DFT results

* Hg2TeSe (I-42d): r2SCAN+rVV10 N(EF) with SOC 0.00 per eV per atom
* BiScS3 (P21/m), S on Bi's site: r2SCAN+rVV10 with HSE06 band edges transition level ε(+/0) measured from the VBM 0.65 eV, transition level ε(+/0) measured down from the CBM 1.17 eV, transition level ε(0/−) measured from the VBM 0.69 eV, transition level ε(0/−) measured down from the CBM 1.13 eV
* AgSc0.767In0.233O2 (No. 166), random solid solution: DFT-r2SCAN alloy formation energy relative to the end members 10.9 meV per atom, interaction parameter Ω 0.244 eV per shared site, crystallographic density Dx 5.95 g/cm^3, excess volume over the linear Vegard interpolation between end members 0.1 %
* Pt2PdSc4 (No. 166), (10-11) slab, Sc-terminated, with Pt, Sc and Pd beneath: DFT-r2SCAN specific surface energy 1.49 J m⁻²
* Ba2NiCuP2 (P-6m2), neutral P vacancy, site 1d at 1/3 2/3 0.5, P-rich: DFT-r2SCAN formation energy E_f 2.89 eV
* CuGeO3 (copper germanate) (No. 14), (10-2) slab, O-terminated, with CuGeO beneath: DFT-r2SCAN half the trace of the surface stress tensor (tensile positive) 1.1 N/m
* alpha-alumina, aluminum-site carbon next to aluminum-site lanthanum: DFT-HSE06 transition level ε(2+/+) measured from the VBM 1.12 eV, transition level ε(2+/+) measured down from the CBM 6.99 eV, transition level ε(+/0) measured from the VBM 4.51 eV, transition level ε(+/0) measured down from the CBM 3.60 eV, transition level ε(0/−) measured from the VBM 5.13 eV, transition level ε(0/−) measured down from the CBM 2.98 eV
* Mo2N (dimolybdenum nitride) (No. 194), neutral molybdenum vacancy defect, Mo-rich growth conditions: DFT-r2SCAN formation energy of the unrelaxed defect 2.90 eV, change in total magnetic moment 0.0 μ_B
* CaN2 (calcium diazenide) (No. 139), (110) slab, CaN2-terminated, with CaN2 beneath: DFT-r2SCAN WF 2.13 eV
* beta-silicon nitride (No. 176), silicon-site carbon: DFT-r2SCAN (remark: C_Si(-4) can rearrange into a lower defect; some electrons of C_Si(-4) may be the host's own; C_Si(-4) may not be converged) transition level ε(2−/4−) measured from the VBM 4.72 eV
* Li4TeO5 (No. 2), (-111) slab, Li-terminated, with Li and O beneath, from the bulk band edges: DFT-r2SCAN ionization energy 6.33 eV
* orthorhombic perovskite scandium aluminate, scandium vacancy migration, ion charge: 3, path: the easiest: HSE06 on a learned potential's paths E_mig 3.37 eV
* Sn2Mg2As3P (No. 5), tin-site antimony: r2SCAN+rVV10 with HSE06 band edges no. of unpaired electrons for defect charge +1 0.00, no. of unpaired electrons for defect charge 0 1
* MoTe2 (molybdenum ditelluride) (No. 187), molybdenum vacancy defect, 2g (0, 0, 0.25): r2SCAN+rVV10 with HSE06 band edges (remark: further charges may be stable) transition level ε(2+/0) measured from the VBM 0.45 eV, transition level ε(2+/0) measured down from the CBM 0.82 eV, transition level ε(0/−) measured from the VBM 0.70 eV, transition level ε(0/−) measured down from the CBM 0.58 eV, transition level ε(−/2−) measured from the VBM 0.92 eV, transition level ε(−/2−) measured down from the CBM 0.35 eV
* Ni2ZrSi2 (No. 139), (001) slab, terminated by half a plane of Zr, with Si beneath: DFT-r2SCAN half the trace of the surface stress tensor (tensile positive) 1.4 N/m
* Bi2NiMnO6 (bismuth nickel manganese oxide) (No. 15), (111) slab, terminated by O (out of Bi2O2), with Bi2O (out of Bi2O2) and O beneath: r2SCAN+U E_CBM − ESS (lowest unoccupied surface state) 0.19 eV, half the trace of the surface stress tensor (tensile positive) 1.4 N/m